Simulation summary

formula	symmetry	functional	result
Pt7Si4	Imm2	GGA-PBEsol	unit-cell parameter a 3.730 Å; lattice parameter b 12.01 Å; lattice parameter c 7.134 Å; mass density 15.36 g/cm³; mean nearest-neighbour distance 2.423 Å; minimum first-shell distance around Si 2.358 Å
CoIn2O4	Fd-3m	PBE+U	unit-cell parameter a 9.052 Å